DFT results

With SevenNet-l3i5+D3(BJ) (machine-learned potential), we obtain for Y4HfZr2O12 in P-1 a bulk modulus of 162 GPa.

Calculations on ZnInPS in R3m with PET-MAD-S 1.6 (machine-learned potential) yield a formation energy of -0.6 eV/atom.

With DFT-r2SCAN, we obtain for the (010) surface of VNb2TaO8 in Imm2 (10.2 Å film) (remark: not the ground state) a mean distance to the nearest neighbour of 1.950 Å, a distance between the film's outermost nuclei of 9.383 Å and a shortest distance between two atoms of 1.843 Å.

Calculations on Lu₂HfIn₅ in Cmmm with HSE12+SOC yield a calculated band gap of 0.0 eV.

Calculations on hafnium-site vanadium in Hf₂Zr₃CrN₆ in P3̄m1 (sublattice concentration 1/6) with DFT-r2SCAN yield a lattice constant a of 3.180 Å, a lattice constant c of 15.46 Å, a mean distance from the doped site to its 6 nearest neighbours of 2.230 Å and a change in volume per atom of -0.751 %.

With rVV10, we obtain for the (001) surface of TiTaSn in I4/mmm (14.6 Å thick film) a density of states within about 0.2 eV of the Fermi level of 0.619 states/eV per atom.

Calculations on Na₁₀CuAgAs₄ in P2/m with DFT-r2SCAN yield a volume of 23 Å³/atom.

With DFT-HSE06, we obtain for germanium-site indium in alpha-cristobalite GeO₂ in P4₁2₁2 (sublattice concentration 1/8) (remark: doubtful) a calculated widest gap near the Fermi level of 2.359 eV. Experimentally, undoped GeO2 (rutile, P42/mnm) has a band gap of 4.68 eV.

Calculations on CdHg₂Zn₂S₅ in R3m with r²SCAN+SOC yield a calculated band gap of 0.7 eV.

Calculations on hafnium-site tungsten (site 1 of 2) in MgHf₄Se₈ in R3̄m (sublattice concentration 1/8) with DFT-PBEsol yield a density of states within about 0.4 eV of the Fermi level of 0.365 states/eV per atom.

With GAM, we obtain for the (010) surface of Au5Zn2Al2 in C2/m (6.5 Å film) a work function of 4.5 eV.

With r²SCAN+rVV10, we obtain for the (10-11) surface of RuCo6 in R-3 (8.3 Å film) a magnetic moment of 1.9 μB/atom.

Calculations on the (112̄0) surface of CaAuSb in P6₃mc (7.0 Å thick film) with TASK yield a calculated band gap of 0.7 eV.

Calculations on Ca₂Ni₄InSb₃ in C222 with DFT-PBEsol yield a density of states within about 0.4 eV of the Fermi level of 0.548 states/eV per atom.

Calculations on Sc₂Te in C2/m with DFT-HSE06 (remark: doubtful: it includes the strain energy of another functional's geometry) yield a formation energy of -0.9 eV/atom.

Calculations on Ti₄Au₄Al₃In in Imm2 with DFT-r2SCAN yield a shear modulus (Hill average) of 57.37 GPa, a Young's modulus (Hill average) of 151.2 GPa, an energy of mixing from TiAuAl and TiAuIn in the P63/mmc structure of 8.602 meV/atom, a Poisson's ratio (Hill average) of 0.318, a longitudinal speed of sound in a polycrystal of 4.712 km/s and a transverse speed of sound in a polycrystal of 2.433 km/s.